Simulation summary

Hf1 Mg1 Zn1 (space group P4/nmm); PET-OMat-S (machine-learned potential); bulk modulus: 67 GPa